DFT results

[r2SCAN] Ga2MnWO8 (Cmmm), neutral H interstitial, 24-atom cell: maximum host-atom displacement Δr_max = 0.260 angstrom
[r2SCAN] InGa6Sb7 (P1), neutral Sb interstitial, 28-atom cell: maximum host-atom displacement Δr_max = 2.066 angstrom
[r2SCAN+rVV10] rhombohedral PbBi2Po4 (R-3m, No. 166), Bi_i^0 center, 28-atom cell: maximum host-atom displacement Δr_max = 0.371 angstrom
[r2SCAN] tetragonal CaPt2B2C (I4/mmm, No. 139), Pt_i^0 center, 30-atom cell: maximum host-atom displacement Δr_max = 0.601 angstrom
[r2SCAN] trigonal RbMgIrCl6 (P312, No. 149), Kr_i^0 center, 27-atom cell: maximum host-atom displacement Δr_max = 0.249 angstrom
[r2SCAN] trigonal Ga3NPAs (P3m1, No. 156), As_i^0 center, 36-atom cell: maximum host-atom displacement Δr_max = 1.521 angstrom
[HSE06] trigonal RbPtO6I (P312, No. 149), O_i^0 center, 27-atom cell: maximum host-atom displacement Δr_max = 0.759 angstrom
[HSE06] rhombohedral NaScBi2O6 (R3, No. 146), O_i^0 center, 30-atom cell: maximum host-atom displacement Δr_max = 0.359 angstrom
[PBEsol] orthorhombic HfSnS2Te2 (Imma, No. 74), Sn_Hf^0 center, 24-atom cell: maximum host-atom displacement Δr_max = 0.088 angstrom
[HSE06] tetragonal SnGeSi4N8 (I-4, No. 82), Si_i^0 center, 56-atom cell: maximum host-atom displacement Δr_max = 0.948 angstrom
[PBEsol] cotunnite-type EuCl2, Cl_i^0 center, 24-atom cell: maximum host-atom displacement Δr_max = 2.088 angstrom
[r2SCAN] rhombohedral Sc2PBi (R3m, No. 160), Bi_i^0 center, 28-atom cell: maximum host-atom displacement Δr_max = 2.265 angstrom
[r2SCAN] trigonal Ti3MoAl2 (P-3m1, No. 164), Mo_Al^0 center, 54-atom cell: maximum host-atom displacement Δr_max = 0.240 angstrom
[r2SCAN] Y3In4 (R-3), neutral B interstitial, 28-atom cell: maximum host-atom displacement Δr_max = 0.571 angstrom
[r2SCAN] NiCu15 (P-6m2), neutral O interstitial, 48-atom cell: maximum host-atom displacement Δr_max = 0.173 angstrom
[r2SCAN] cubic Ti2FeIr (Fm-3m, No. 225), O_i^0 center, 32-atom cell: maximum host-atom displacement Δr_max = 0.425 angstrom
[r2SCAN] trigonal Zr6RhAs2 (P31m, No. 157), N_i^0 center, 27-atom cell: maximum host-atom displacement Δr_max = 0.296 angstrom
[r2SCAN] trigonal Zr6CN (P-31c, No. 163), N_i^0 center, 32-atom cell: maximum host-atom displacement Δr_max = 0.111 angstrom
[r2SCAN] HfTi3C2 (P63/mmc), neutral N interstitial, 48-atom cell: maximum host-atom displacement Δr_max = 0.144 angstrom
[r2SCAN] hexagonal TiAl3 (P63/mmc, No. 194), He_i^0 center, 48-atom cell: maximum host-atom displacement Δr_max = 0.652 angstrom
[PBEsol] monoclinic MgV2P2O10 (C2/m, No. 12), P_i^0 center, 30-atom cell: maximum host-atom displacement Δr_max = 0.727 angstrom
[r2SCAN] tetragonal ScZrSi (P4/nmm, No. 129), O_i^0 center, 24-atom cell: maximum host-atom displacement Δr_max = 0.108 angstrom
[r2SCAN] hexagonal Mg3Ir2PtIn3 (P-62m, No. 189), N_i^0 center, 27-atom cell: maximum host-atom displacement Δr_max = 0.291 angstrom
[r2SCAN] monoclinic Ga5AlAs5Sb (Cm, No. 8), H_i^0 center, 36-atom cell: maximum host-atom displacement Δr_max = 0.505 angstrom